First-principles data

| crystal | symmetry | case | functional | remark | net magnetic moment μ [μB per atom] |
|---|---|---|---|---|---|
| CaCu5-type LaNi$_5$ | - | P = 8 GPa | DFT (PBEsol) | doubtful | 0.2 |
| Gd2TiAlO6 | Fm-3m | - | DFT (PBEsol) | - | 1.3 |
| MnN | P63/mmc | - | r2SCAN meta-GGA | not the ground state | 1.3 |
| MnGa$_4$ | Im-3m | - | DFT (PBE) | - | 0.0 |
| Ca$_2$ZrMnBi$_4$ | P-4m2 | - | DFT (PBE) | - | 0.4 |
| RuFe$_2$Pt | P4/mmm | (001) in-plane biaxial strain of +1% | r2SCAN meta-GGA | - | 0.0 |
| WTiV$_2$O$_8$ | P2/m | +3% strain along the [001] axis, no transverse cell relaxation | DFT (PBE) | - | 0.3 |
| AuCrTe$_2$ | P-3m1 | (11-20) in-plane biaxial strain of +2% | DFT (PBE) | - | 0.8 |
| LiFeAs | P4/nmm | keeping the MnFeAs lattice | DFT (PBE) | - | 0.0 |
| cubic FeF$_3$ | Pm-3m | - | DFT (PBEsol) | - | 1.2 |
| rutile MnF$_2$ | P4$_2$/mnm | biaxially strained by +3.6% in the (001) plane, cell otherwise fixed | SCAN | not the ground state | 1.7 |
| BaCuB$_2$O$_5$ | C2 | (001) in-plane biaxial strain of +4.5% | PBE+D3 | - | 0.1 |
| YRe$_2$Fe$_{10}$ | Immm | - | DFT (PBE) | - | 1.5 |
| HfMnCo | Imma | - | r2SCAN meta-GGA | not the ground state | 0.9 |
| TiCo$_6$Ge$_3$Si$_3$ | P3m1 | - | AM05 | - | 0.0 |
| W$_2$MnAlO$_8$ | Pc | - | r2SCAN meta-GGA | - | 0.0 |